DFT results

Task: estimate the DFT-r2SCAN result for NaPtCd2 (Fm-3m, #225).
Answer: PDOS(EF) of platinum 5d orbitals per eV per atom of Pt 0.22 and PDOS(EF) of cadmium 4d orbitals per eV per atom of Cd 0.005

Task: estimate the DFT-r2SCAN result for Sc2Mg3Fe2 (Cmmm).
Answer: PDOS(EF) of scandium 3d orbitals per eV per atom of Sc 0.49 and PDOS(EF) of iron 3d orbitals per eV per atom of Fe 0.35

Task: estimate the DFT-r2SCAN result for Nb4GaC2S (P-6m2, #187).
Answer: PDOS(EF) of niobium 4d orbitals per eV per atom of Nb 0.53, PDOS(EF) of gallium 4s orbitals per eV per atom of Ga 0.032, PDOS(EF) of gallium 4p orbitals per eV per atom of Ga 0.14, PDOS(EF) of carbon 2p orbitals per eV per atom of C 0.077 and PDOS(EF) of sulfur 3p orbitals per eV per atom of S 0.095

Task: estimate the DFT-r2SCAN result for Y4Pd12Zn (Im-3m, #229).
Answer: PDOS(EF) of yttrium 4d orbitals per eV per atom of Y 0.18, PDOS(EF) of palladium 4d orbitals per eV per atom of Pd 0.039 and PDOS(EF) of zinc 3d orbitals per eV per atom of Zn 0.007

Task: estimate the DFT-r2SCAN result for Zn3Al2 (R-3m, #166).
Answer: PDOS(EF) of zinc 3d orbitals per eV per atom of Zn 0.009 and PDOS(EF) of aluminum 3p orbitals per eV per atom of Al 0.25

Task: estimate the DFT-r2SCAN result for NiInGa (F-43m, #216).
Answer: PDOS(EF) of nickel 3d orbitals per eV per atom of Ni 0.43, PDOS(EF) of indium 5s orbitals per eV per atom of In 0.049, PDOS(EF) of indium 5p orbitals per eV per atom of In 0.29, PDOS(EF) of gallium 4s orbitals per eV per atom of Ga 0.057 and PDOS(EF) of gallium 4p orbitals per eV per atom of Ga 0.34

Task: estimate the DFT-r2SCAN result for Au5ZnSb (P4/mmm, #123).
Answer: PDOS(EF) of gold 5d orbitals per eV per atom of Au 0.11, PDOS(EF) of zinc 3d orbitals per eV per atom of Zn 0.004, PDOS(EF) of antimony 5s orbitals per eV per atom of Sb 0.058 and PDOS(EF) of antimony 5p orbitals per eV per atom of Sb 0.67

Task: estimate the DFT-r2SCAN result for AgInGa (Pmmm, #47).
Answer: PDOS(EF) of silver 4d orbitals per eV per atom of Ag 0.055, PDOS(EF) of indium 5s orbitals per eV per atom of In 0.060, PDOS(EF) of indium 5p orbitals per eV per atom of In 0.34, PDOS(EF) of gallium 4s orbitals per eV per atom of Ga 0.089 and PDOS(EF) of gallium 4p orbitals per eV per atom of Ga 0.29

Task: estimate the DFT-r2SCAN result for Pt2Cu (Pnma).
Answer: PDOS(EF) of platinum 5d orbitals per eV per atom of Pt 0.91 and PDOS(EF) of copper 3d orbitals per eV per atom of Cu 0.22

Q: What does DFT-r2SCAN give for YZr2Pd9 (P4/mmm, #123)?
A: The PDOS(EF) of yttrium 4d orbitals per eV per atom of Y is 0.11, the PDOS(EF) of zirconium 4d orbitals per eV per atom of Zr is 0.19 and the PDOS(EF) of palladium 4d orbitals per eV per atom of Pd is 0.021.

Q: What does DFT-r2SCAN give for Y2CrGaC (P4/mmm, #123)?
A: The PDOS(EF) of yttrium 4d orbitals per eV per atom of Y is 0.59, the PDOS(EF) of chromium 3d orbitals per eV per atom of Cr is 0.47, the PDOS(EF) of gallium 4s orbitals per eV per atom of Ga is 0.019, the PDOS(EF) of gallium 4p orbitals per eV per atom of Ga is 0.35 and the PDOS(EF) of carbon 2p orbitals per eV per atom of C is 0.12.

Task: estimate the DFT-r2SCAN result for CuAu8In2 (C2/m, #12).
Answer: PDOS(EF) of copper 3d orbitals per eV per atom of Cu 0.098, PDOS(EF) of gold 5d orbitals per eV per atom of Au 0.080, PDOS(EF) of indium 5s orbitals per eV per atom of In 0.12 and PDOS(EF) of indium 5p orbitals per eV per atom of In 0.41

Task: estimate the DFT-r2SCAN result for AgIn4F12 (I4/mmm, #139).
Answer: PDOS(EF) of silver 4d orbitals per eV per atom of Ag 0.001, PDOS(EF) of indium 5s orbitals per eV per atom of In 0.16, PDOS(EF) of indium 5p orbitals per eV per atom of In 0.040 and PDOS(EF) of fluorine 2p orbitals per eV per atom of F 0.015

Q: What does DFT-r2SCAN give for Co2PS3 (P2_1, #4)?
A: The PDOS(EF) of cobalt 3d orbitals per eV per atom of Co is 0.38, the PDOS(EF) of phosphorus 3p orbitals per eV per atom of P is 0.078 and the PDOS(EF) of sulfur 3p orbitals per eV per atom of S is 0.11.

Task: estimate the DFT-r2SCAN result for Hf4Ag3Au (P4mm, #99).
Answer: PDOS(EF) of hafnium 5d orbitals per eV per atom of Hf 0.59, PDOS(EF) of silver 4d orbitals per eV per atom of Ag 0.027 and PDOS(EF) of gold 5d orbitals per eV per atom of Au 0.041

Q: What does DFT-r2SCAN give for Li3Mg3In2 (R3m, #160)?
A: The PDOS(EF) of indium 5s orbitals per eV per atom of In is 0.026 and the PDOS(EF) of indium 5p orbitals per eV per atom of In is 0.66.

Q: What does DFT-r2SCAN give for CeCoGe3 (I4mm, #107)?
A: The PDOS(EF) of cerium 5d orbitals per eV per atom of Ce is 0.20, the PDOS(EF) of cerium 4f orbitals per eV per atom of Ce is 0.81, the PDOS(EF) of cobalt 3d orbitals per eV per atom of Co is 0.51, the PDOS(EF) of germanium 4s orbitals per eV per atom of Ge is 0.034 and the PDOS(EF) of germanium 4p orbitals per eV per atom of Ge is 0.16.

Q: What does r2SCAN+rVV10 give for BaLa2Te3 (P-3m1)?
A: The PDOS(EF) of barium 5d orbitals per eV per atom of Ba is 0.46, the PDOS(EF) of lanthanum 5d orbitals per eV per atom of La is 0.83, the PDOS(EF) of lanthanum 4f orbitals per eV per atom of La is 0.19, the PDOS(EF) of tellurium 5s orbitals per eV per atom of Te is 0.002 and the PDOS(EF) of tellurium 5p orbitals per eV per atom of Te is 0.047.

Q: What does DFT-r2SCAN give for Sr3Pd3Sb (Cmcm)?
A: The PDOS(EF) of strontium 4d orbitals per eV per atom of Sr is 0.60, the PDOS(EF) of palladium 4d orbitals per eV per atom of Pd is 0.26, the PDOS(EF) of antimony 5s orbitals per eV per atom of Sb is 0.042 and the PDOS(EF) of antimony 5p orbitals per eV per atom of Sb is 0.60.

Q: What does DFT-r2SCAN give for Ca5Zn4Ge (P4/mmm, #123)?
A: The PDOS(EF) of calcium 3d orbitals per eV per atom of Ca is 0.55, the PDOS(EF) of zinc 3d orbitals per eV per atom of Zn is 0.006, the PDOS(EF) of germanium 4s orbitals per eV per atom of Ge is 0.031 and the PDOS(EF) of germanium 4p orbitals per eV per atom of Ge is 0.53.

Q: What does DFT-r2SCAN give for Y2GaP (Cmcm, #63)?
A: The PDOS(EF) of yttrium 4d orbitals per eV per atom of Y is 0.64, the PDOS(EF) of gallium 4s orbitals per eV per atom of Ga is 0.015, the PDOS(EF) of gallium 4p orbitals per eV per atom of Ga is 0.24 and the PDOS(EF) of phosphorus 3p orbitals per eV per atom of P is 0.053.

Task: estimate the DFT-r2SCAN result for Li9Al4 (C2/m, #12).
Answer: PDOS(EF) of aluminum 3p orbitals per eV per atom of Al 0.44

Task: estimate the DFT-r2SCAN result for Sc2Rh5B2P (P4/mbm, #127).
Answer: PDOS(EF) of scandium 3d orbitals per eV per atom of Sc 0.24, PDOS(EF) of rhodium 4d orbitals per eV per atom of Rh 0.25, PDOS(EF) of boron 2p orbitals per eV per atom of B 0.11 and PDOS(EF) of phosphorus 3p orbitals per eV per atom of P 0.20

Q: What does DFT-r2SCAN give for MgRh2Si (P4/mmm, #123)?
A: The PDOS(EF) of rhodium 4d orbitals per eV per atom of Rh is 0.48 and the PDOS(EF) of silicon 3p orbitals per eV per atom of Si is 0.23.